DFT results

O interstitial near the interfaces of HfO$_2$ on SiO$_2$ on Si(001), SiO$_2$ on the top face of Si(001), in the amorphous SiO$_2$ 1.1 Å from interface 1, 2-fold Si-coordinated at charge 0, 2-fold at charge -2 | TASK (remark: one site in one model; shallow levels aren't counted; the defect moves or rebonds away from this site; its depth differs with its charge) | most stable defect charge state with the Fermi energy at the top of the silicon valence band 0.00 e | charge state of lowest formation energy at the Si conduction band minimum -2 e
an N vacancy near the interface of Si3N4 on Si(111), 2.9 Å into the amorphous Si3N4 from interface 2, at a site bonded to 3 Si | DFT-HSE06 (remark: one site in one model; shallow levels aren't counted; includes a wider rearrangement of the stack) | most stable defect charge state with the Fermi energy at the top of the silicon valence band 1 e | charge state of lowest formation energy at the Si conduction band minimum -1 e
a Si vacancy with added 3 H near the interface of SiO2 on Si(001) (model 3), 3.4 Å into the Si from interface 1 | TASK (remark: one site in one model; shallow levels aren't counted) | most stable defect charge state with the Fermi energy at the top of the silicon valence band 0.00 e | charge state of lowest formation energy at the Si conduction band minimum -1 e
H interstitial close to the Si(001)/HfO$_2$ interface, 0.9 Å into the Si from interface 1, the upper (001) face of Si against HfO2, bonded to 1 O at charge +1, bonded to 1 Si at charge -1 | HISS (remark: one site in one model; shallow levels aren't counted; its depth differs with its charge) | most stable defect charge state with the Fermi energy at the top of the silicon valence band 1 e | charge state of lowest formation energy at the Si conduction band minimum -1 e
H interstitial close to the Si(001)/Si$_4$O$_5$N$_2$ interface, depth 0.9 Å in Si (interface 1), bonded to 1 N in charge state +1 and to 1 Si in charge state -1 | DFT-r2SCAN (remark: one site in one model; shallow levels aren't counted; its depth differs with its charge) | most stable defect charge state with the Fermi energy at the top of the silicon valence band 1 e | charge state of lowest formation energy at the Si conduction band minimum -1 e
missing O atom near the interface of an Al$_2$O$_3$ film on Si(001), interface 2 (bottom Si(001) face against a-Al$_2$O$_3$), d = 3.8 Å into the Al$_2$O$_3$, site bonded to 3 Al atoms | HISS (remark: one site in one model; shallow levels aren't counted; includes a wider rearrangement of the stack; a lower structure may be missing) | most stable defect charge state with the Fermi energy at the top of the silicon valence band 2 e | charge state of lowest formation energy at the Si conduction band minimum 0.00 e